Computed values

Compound  Space group  System  Method  Remark  Result  experiment
TiReB  Fmmm  -  WC  -  formation energy -0.67 eV atom⁻¹  -
GeSiN2O  Cm  (100) plane strained biaxially by -2.25%  PBEsol  -  conduction-band effective mass 0.42 m_0  -
HfTa5C6  P-3m1  -  PBEsol  -  volume 11.1 Å³ per atom  -
ordered FeSn0.25Ge1.75  Amm2  (100) plane strained biaxially by +1%  SevenNet-l3i5 (machine-learned potential)  -  E_strain 1.682 meV per atom; average of the two in-plane principal stresses (tension taken as positive) 1.749 GPa  -
Sr2Bi2O4BrCl  Amm2  -0.75% biaxial strain in the (001) plane  PET-MAD-S 1.6 (machine-learned potential)  -  E_strain 0.987 meV per atom; average of the two in-plane principal stresses (tension taken as positive) -1.005 GPa  -
HfWO5  Pmn2_1  -  MACE-MPA-0 (machine-learned potential)  -  volume 14.7 Å³ per atom  -
TiTaAl2  P3m1  (0001) plane strained biaxially by -1.2%  PBE  doubtful: the average over energy may be far from the value at the Fermi level itself, and can even change the other way  density of states N(E) averaged over approximately EF ± 0.4 eV 0.838 states/eV per atom  -
10H-zinc sulphide  -  -  HSE06@PBE  -  calculated electronic band gap 3.34 eV  ZnS (sphalerite, F-43m): band gap = 3.8 eV (p-type)
InGaPAs  R3m  +1% biaxial strain in the (0001) plane  PBEsol  -  E_strain 1.871 meV per atom; average of the two in-plane principal stresses (tension taken as positive) 1.304 GPa  -
KNbSe3  R3m  -  SCAN  -  conduction-band effective mass 0.41 m_0  -
ordered Cd0.4Hg0.4Zn0.2Se  Imm2  -  PET-OMat-S (machine-learned potential)  -  formation energy -0.46 eV atom⁻¹  -
K2MnFeF8  P2_1/c  -  r2SCAN  -  highest spin magnetic moment among all atomic sites 4.260 μB  -